Simulation summary

compound	space group	case	functional	remark	energy of formation [eV/atom]
Ag$_{5}$Pt$_{4}$	I4/mmm	-	PET-OMAD-S (machine-learned potential)	-	0.05
CaLa2Ag5Au	Amm2	-	PET-OMat-S (machine-learned potential)	-	-0.39
Br$_{3}$K	P$\bar{1}$	-	DFT (PBEsol)	-	-1.07
Al$_{5}$Rh$_{2}$	P6$_{3}$/mmc	-	BLYP	doubtful: it includes the strain energy of another functional's geometry	-0.77
Sn2Si4CGe5	R3	-	SG4	doubtful: it includes the strain energy of another functional's geometry	0.22
IrSr$_{2}$Zn	R3m	-	r2SCAN meta-GGA	-	-0.35
ordered WAl$_{0.25}$In$_{0.75}$O$_{4}$	P$\bar{1}$	-	AM05	doubtful: it includes the strain energy of another functional's geometry	-1.92
Ag$_{3}$Au$_{4}$La$_{2}$	Fmmm	-	DFT (PBEsol)	-	-0.49
Rb$_{2}$S$_{2}$Se$_{2}$SrZn$_{2}$	Cm	-	MACE-MPA-0 (machine-learned potential)	-	-1.21
Ge$_{3}$PdPtSiV$_{6}$	Pm	-	r2SCAN meta-GGA	-	-0.33
Mg3Y3Zn2Al	P-62m	-	DFT (PBEsol)	-	-0.27
ordered CaCu$_{2}$Si$_{0.5}$Ge$_{0.5}$	P$\bar{3}$m1	-	PET-OMAD-S (machine-learned potential)	-	-0.32
CoGe$_{3}$Ti$_{4}$	I4/mcm	-	r2SCAN+rVV10	doubtful: it includes the strain energy of another functional's geometry	-0.62
MoO$_{6}$V$_{2}$	P4$_{2}$/mnm	-	DFT (PBEsol)	-	-2.28
Mg8Sb3AsN2	Amm2	-	r2SCAN meta-GGA	-	-0.62
Mo$_{2}$S$_{6}$Ti	Cm	2D sheet, number of layers: 1	DFT-LDA	doubtful: it includes the strain energy of another functional's geometry	-1.09